Simulation summary

DFT-PBEsol predicts that SSe2TeZn4 (Pmm2) has a directionally averaged hole effective mass (harmonic mean) of 0.236 m_e, a G_Hill of 28.34 GPa, a polycrystalline Young's modulus (Hill) of 74.00 GPa, a Poisson's ratio from the Hill-averaged bulk and shear moduli of 0.306 and a longitudinal sound speed in the polycrystalline material of 4.385 km/s.
vdW-DF3-opt1 predicts that Sc4Se3STe2 (C2) has a directionally averaged hole effective mass (harmonic mean) of 0.234 m_e.
DFT (r2SCAN) gives AlGePSr2 (P21/m) (remark: doubtful: the gap is so narrow that the bands may be inverted) a directionally averaged hole effective mass (harmonic mean) of 0.246 m_e.
MS1 gives BCuHgTe4Zn (I-4) a directionally averaged hole effective mass (harmonic mean) of 0.149 m_e.
MS0 predicts that S4Se2Sn2Te (C2) has a directionally averaged hole effective mass (harmonic mean) of 0.885 m_e.
DFT (r2SCAN) predicts that Ag2Cs3KP2 (Pm) has a directionally averaged hole effective mass (harmonic mean) of 1.731 m_e.
LDA+U predicts that Mg2CdZnO4 (R-3m) (remark: doubtful) has a directionally averaged hole effective mass (harmonic mean) of 1.269 m_e.
r²SCAN+D4 gives Bi3S2SbTe4 (Pm) a directionally averaged hole effective mass (harmonic mean) of 0.193 m_e.
DFT (r2SCAN) predicts that KTlIn2F4 (Pm) has a directionally averaged hole effective mass (harmonic mean) of 0.328 m_e and a highest phonon frequency at q = 0 for the cell used in the calculation of 289.6 cm-1.
r²SCAN-L predicts that Bi3Fe2Pt2SbZr4 (C2) has a directionally averaged hole effective mass (harmonic mean) of 1.184 m_e.
r²SCAN+D3(BJ)-ATM gives Mg3SeTe3Zn (R3m) a directionally averaged hole effective mass (harmonic mean) of 0.399 m_e.
DFT-PBEsol gives Al3AsP2 (I-4m2) a directionally averaged hole effective mass (harmonic mean) of 0.303 m_e, a G_Hill of 43.77 GPa, a polycrystalline Young's modulus (Hill) of 111.4 GPa, a single-crystal elastic constant C11 of 149.1 GPa and a single-crystal elastic constant C12 of 34.86 GPa.
TASK predicts that LiAgCaPbBr6 (R3) (remark: doubtful) has a directionally averaged hole effective mass (harmonic mean) of 4.269 m_e.
DFT (r2SCAN) predicts that NaLiZrF6 (P312) (remark: doubtful) has a directionally averaged hole effective mass (harmonic mean) of 6.992 m_e.
LAK gives Al2As4BIn (Amm2) a directionally averaged hole effective mass (harmonic mean) of 0.217 m_e.
optB88-vdW gives S5Se3Sn3Ti (R3m) (remark: doubtful: the gap is so narrow that the bands may be inverted) a directionally averaged hole effective mass (harmonic mean) of 0.557 m_e.
DFT (r2SCAN) gives BeHg2MgTe4 (I-4) a directionally averaged hole effective mass (harmonic mean) of 0.246 m_e.
DFT (r2SCAN) predicts that In3GaAl3P7 (R3m) has a directionally averaged hole effective mass (harmonic mean) of 0.333 m_e.
r²SCAN+D3(BJ) predicts that Ca3AlGa2Si2NbO14 (C2) (remark: doubtful) has a directionally averaged hole effective mass (harmonic mean) of 3.518 m_e.
DFT (LDA) predicts that Cd2Cl4I2Mn (C2/m) (remark: doubtful) has a directionally averaged hole effective mass (harmonic mean) of 1.241 m_e.
DFT-PBEsol predicts that KLuTe2 (R-3m) has a directionally averaged hole effective mass (harmonic mean) of 0.284 m_e, a G_Hill of 19.54 GPa, a polycrystalline Young's modulus (Hill) of 48.50 GPa, a single-crystal elastic constant C11 of 61.82 GPa and a single-crystal elastic constant C12 of 16.12 GPa.
DFT-PBEsol gives Ba5Se4Te (Immm) a directionally averaged hole effective mass (harmonic mean) of 0.476 m_e, a G_Hill of 21.56 GPa, a polycrystalline Young's modulus (Hill) of 54.41 GPa, a Poisson's ratio from the Hill-averaged bulk and shear moduli of 0.262 and a longitudinal sound speed in the polycrystalline material of 3.603 km/s.
optB88-vdW predicts that Hg3Al3S3I2Br (P31m) has a directionally averaged hole effective mass (harmonic mean) of 0.706 m_e, a G_Hill of 11.00 GPa, a polycrystalline Young's modulus (Hill) of 28.12 GPa, a highest phonon frequency at q = 0 for the cell used in the calculation of 467.5 cm-1, an energy of mixing ΔE_mix (reference states: HgAlSBr and HgAlSI, both in space group P3m1) of -4.530 meV per atom and a Poisson's ratio from the Hill-averaged bulk and shear moduli of 0.278.
DFT (r2SCAN) predicts that InNb2O8Y (P2) has a directionally averaged hole effective mass (harmonic mean) of 1.837 m_e.
MGGAC predicts that silver lanthanum molybdate (I-4) (remark: doubtful) has a directionally averaged hole effective mass (harmonic mean) of 5.919 m_e.
M11-L gives Al3AsPSb (P3m1) a directionally averaged hole effective mass (harmonic mean) of 0.353 m_e.
DFT (r2SCAN) predicts that Cd2MgSSeTe (Cm) (remark: doubtful) has a directionally averaged hole effective mass (harmonic mean) of 0.377 m_e.
DFT-PBEsol gives Au2ClCs3HRb (Pm) (remark: doubtful) a directionally averaged hole effective mass (harmonic mean) of 0.917 m_e.
DFT (r2SCAN) gives Ga2GeMgN4 (I-42m) a directionally averaged hole effective mass (harmonic mean) of 0.560 m_e, a G_Hill of 101.0 GPa, a polycrystalline Young's modulus (Hill) of 255.9 GPa, a single-crystal elastic constant C11 of 266.9 GPa and a single-crystal elastic constant C12 of 133.3 GPa.
AK13 predicts that MgCd2Zn5S8 (P3m1) has a directionally averaged hole effective mass (harmonic mean) of 0.945 m_e.
r²SCAN+rVV10 predicts that BiCdK3MgO6 (C2) (remark: doubtful) has a directionally averaged hole effective mass (harmonic mean) of 2.089 m_e.
DFT (LDA) predicts that CsTlAg2Br3Cl (P1) has a directionally averaged hole effective mass (harmonic mean) of 0.676 m_e.